Task: estimate the DFT (PBEsol) result for tetragonal Rb2CaSnTe4 [I-42m].
Answer: elastic stiffness constant C33 43.48 GPa, elastic stiffness constant C44 5.91 GPa, VRH Poisson's ratio 0.303, aggregate compressional wave velocity V_P 2.376 km/s, speed of sound (shear waves, polycrystal) 1.264 km/s and Debye temperature from elastic constants 126.7 K

Q: What does DFT (PBEsol) give for Sc4RhCu3 [P4/mmm]?
A: The elastic stiffness constant C33 is 149.0 GPa, the elastic stiffness constant C44 is 51.61 GPa, the VRH Poisson's ratio is 0.333, the aggregate compressional wave velocity V_P is 5.228 km/s, the speed of sound (shear waves, polycrystal) is 2.616 km/s and the Debye temperature from elastic constants is 343.5 K.